DFT results

Compound, Symmetry, Method, rms displacement of Ba along c at 298 K [Å], Square root of the mean-square displacement (MSD) of Ba along an axis normal to c at 298 K [Å], rms displacement of Nb along c at 298 K [Å], Square root of the mean-square displacement (MSD) of Nb along an axis normal to c at 298 K [Å], rms displacement of P along c at 298 K [Å], Square root of the mean-square displacement (MSD) of P along an axis normal to c at 298 K [Å]
BaNb2O3(PO4)2, R-3c, r²SCAN, 0.093, 0.114, 0.077, 0.071, 0.079, 0.068